First-principles data

compound, space group, system, theory, remark, result
monoclinic HfO2, P21/c, "C on O's site next to Ti on Hf's site, charge +1, spin 1/2, on the O site with 3 Hf at a mean 2.08 Å, about C1 symmetry, nucleus: Hf with 6 O at 2.03 to 2.24 Å and 1 C at 2.68 Å, 2.68 Å from the atom with the most spin", hybrid DFT (HSE06), hardly checked against measurements for such a metal; this charge is never the stable one; the isotropic part lacks core polarization, principal ¹⁷⁷Hf hyperfine value (smallest in size) 8.98 MHz; principal ¹⁷⁷Hf hyperfine value (middle in size) 9.13 MHz; principal ¹⁷⁷Hf hyperfine value (largest in size) 14.2 MHz
4H-SiC, P63mc, "Li on C's site, 4H polytype, quasi-cubic (k) C site, charge +1, Li relaxed off the site, like an interstitial beside a vacancy, no free-carrier scattering, averaged over directions", HSE06 (partly with r²SCAN force constants) + T-matrix and Boltzmann transport, "the same calculation in r2SCAN missed its lab check on dopants that give free carriers; the defect's scattering is probably a little low; rough, as it's largely extrapolated to long waves; from a small supercell, whose images affect the defect strongly", lattice thermal conductivity at 300 K (1e21 defects/cm³) 54.7 W/(m K)